Calculated properties

## diamond cubic Si (Fd-3m), Se on Si's site, net spin 0 μB at charge +2 and 1 μB at charge +1
DFT-r2SCAN results
ΔQ in the one-dimensional configuration coordinate diagram (+2/+1): 0.40 amu^½ Å
maximum displacement of any atom between the q = +2 and q = +1 geometries: 0.02 Å

## monoclinic HfO2 (P21/c), Co on Hf's site, net spin 3 μB at charge +2 and 2 μB at charge +1, in a metastable form at charge +1
HISS results
remark: the same atoms are lower as another defect; the spin is unsure
ΔQ in the one-dimensional configuration coordinate diagram (+2/+1): 3.73 amu^½ Å
maximum displacement of any atom between the q = +2 and q = +1 geometries: 0.19 Å

## Ga1 N1, gallium–nitrogen divacancy, total magnetic moment 1 μB for q = +1 and 0 μB for q = 0
HISS results
ΔQ in the one-dimensional configuration coordinate diagram (+1/0): 1.78 amu^½ Å
maximum displacement of any atom between the q = +1 and q = 0 geometries: 0.11 Å

## β-Si$_{3}$N$_{4}$, Si-on-N antisite, N sublattice position coordinated by 3 Si atoms, mean separation 1.73 Å, total spin magnetization 1 μB (charge state 0), 0 μB (charge state -1), metastable state of the -1 defect
HISS results
remark: one charge is never the lowest (negative U)
ΔQ in the one-dimensional configuration coordinate diagram (0/-1): 0.92 amu^½ Å
maximum displacement of any atom between the q = 0 and q = -1 geometries: 0.13 Å

## 4H-SiC, defect pair of B on the Si site and a Si vacancy, at two h-type Si lattice sites, spin moment 1 μB in the 0 charge state and 0 μB in the -1 charge state
DD-r²SCAN results
remark: the same atoms are lower as another defect; may be a broken-symmetry spin state; the spin is unsure
ΔQ in the one-dimensional configuration coordinate diagram (0/-1): 1.30 amu^½ Å
maximum displacement of any atom between the q = 0 and q = -1 geometries: 0.21 Å